Calculations on a C atom (bonded to H, 2 C and Ru; one of 7 alike) of intact adsorbed Ru(EtCp)2 on hydroxylated monoclinic ZrO2(-111), with 4.5 bridging OH per nm² (coverage 0.75 per nm²) with HSE06 ΔSCF on r²SCAN+rVV10 geometries (remark: its lab check passed, but had no case like this) yield a C 1s binding energy (referenced to the vacuum level of the adsorbate-free surface, calibrated to one measured line) of 289.45 eV. Calculations on a gain peak (mostly the symmetric Ge-H stretch of GeH3 bonded to Si) in the infrared difference spectrum (after less before, reacting groups only, field normal to the surface, 20 cm-1 line width) of the step Ge2H6(g) → GeH3* + GeH3* (at two neighbouring top atoms (bare Si and bare Si)) on otherwise hydrogen-terminated Si(111) surface (lateral cell size 1.2 nm²) with r²SCAN+rVV10 (remark: not checked against measurements; the product may have lower forms) yield an integrated absorption intensity A gained per cell, as for one IR line of equal height of 53 km/mol.